## rhombohedral LaPt4CuGa2 (R-3m, No. 166), substitutional silicon impurity at the gallium site (SiGa), 1 in 8
DFT-PBEsol results
ΔE_sub: -0.3 eV

## tetragonal Nb3B2 (P4/mbm, No. 127), substitutional nitrogen impurity at the boron site (NB), 1 in 12
PET-OMat-S (machine-learned potential) results
ΔE_sub: 1.3 eV

## Cu2CdSiS4 (Pmn21), Mn substituting for Si, 1 in 4
r2SCAN+rVV10 results
ΔE_sub: 0.5 eV

## cubic TaMoFe4 (F-43m, No. 216), substitutional rhenium impurity at the molybdenum site (ReMo), 1 in 4
r2SCAN+rVV10 results
remark: doubtful: it includes the strain energy of another functional's geometry
ΔE_sub: -0.2 eV

## tetragonal Mg4ScRh5 (P4/mmm, No. 123), substitutional aluminum impurity at the magnesium site (AlMg) (next to 5 Mg, 8 Rh and 1 Sc), 1 in 16
SevenNet-l3i5 (machine-learned potential) results
ΔE_sub: -1.3 eV

## tetragonal CoPt4Ni4 (I4/mmm, No. 139), substitutional silver impurity at the nickel site (AgNi), 1 in 12
DFT-PBEsol results
ΔE_sub: 0.8 eV

## tetragonal Sc2Ge (P4/nmm, No. 129), substitutional bismuth impurity at the germanium site (BiGe), 1 in 8
optB88-vdW results
remark: doubtful: it includes the strain energy of another functional's geometry
ΔE_sub: 0.4 eV

## HfPdZn4 (P6/mmm), Cd substituting for Zn, 1 in 24
DFT-r2SCAN results
ΔE_sub: 0.6 eV